With r²SCAN+U, we obtain for FeNa$_2$O$_4$V (P2/m) (remark: the magnetic order is undecided) a net spin moment of 0.00 μB/atom.
Calculations on CrF$_6$MnRb (F$\bar{4}$3m) with r²SCAN+U yield a largest atomic magnetic moment of 4.26 μ_B, a magnetic polarization J of 0.70 T and a lowest energy among non-FM spin configurations, referenced to FM of 8 meV per magnetic atom.